First-principles data

| crystal | space group | method | result |
|---|---|---|---|
| La2Ag6Al9 | P6/mmm | r2SCAN meta-GGA | interband contribution to ε2 at 3 eV 12; interband contribution to ε2 at 5 eV 5.7 |
| La2Pt4Ge3P | P-4m2 | r2SCAN meta-GGA | interband contribution to ε2 at 0.5 eV 66; interband contribution to ε2 at 0.75 eV 34; interband contribution to ε2 at 1 eV 22; interband contribution to ε2 at 1.25 eV 17; interband contribution to ε2 at 1.5 eV 15; interband contribution to ε2 at 2 eV 14 |
| YSc2In | Immm | r2SCAN meta-GGA | interband contribution to ε2 at 3 eV 11; interband contribution to ε2 at 5 eV 5.6 |
| Ti5Sn2N3 | R-3m | r2SCAN meta-GGA | interband contribution to ε2 at 3 eV 10; interband contribution to ε2 at 5 eV 9.7 |
| MoRu4Al3 | P4/mmm | r2SCAN meta-GGA | interband contribution to ε2 at 0.5 eV 20; interband contribution to ε2 at 0.75 eV 19; interband contribution to ε2 at 1 eV 15; interband contribution to ε2 at 1.25 eV 13; interband contribution to ε2 at 1.5 eV 22; interband contribution to ε2 at 2 eV 26 |
| Sr3Au3Ga8 | C2/m | r2SCAN meta-GGA | interband contribution to ε2 at 3 eV 12; interband contribution to ε2 at 5 eV 5.4 |
| LuPdSn | P-62m | r2SCAN meta-GGA | interband contribution to ε2 at 0.5 eV 18; interband contribution to ε2 at 0.75 eV 7.9; interband contribution to ε2 at 1 eV 19; interband contribution to ε2 at 1.25 eV 37; interband contribution to ε2 at 1.5 eV 30; interband contribution to ε2 at 2 eV 18 |
| CrMnCo2 | I4/mmm | r2SCAN meta-GGA | interband contribution to ε2 at 3 eV 20; interband contribution to ε2 at 5 eV 7.2 |
| CrCo2Ni | P4/mmm | r2SCAN meta-GGA | interband contribution to ε2 at 0.5 eV 33; interband contribution to ε2 at 0.75 eV 34; interband contribution to ε2 at 1 eV 42; interband contribution to ε2 at 1.25 eV 43; interband contribution to ε2 at 1.5 eV 44; interband contribution to ε2 at 2 eV 47 |
| Ba2RhPtSn4 | Amm2 | r2SCAN meta-GGA | interband contribution to ε2 at 3 eV 12; interband contribution to ε2 at 5 eV 6.6 |
| Ti2TaIn | P4/mmm | r2SCAN meta-GGA | interband contribution to ε2 at 3 eV 14; interband contribution to ε2 at 5 eV 12 |
| Sr2Pt6SiP | R-3m | r2SCAN meta-GGA | interband contribution to ε2 at 3 eV 13; interband contribution to ε2 at 5 eV 4.6 |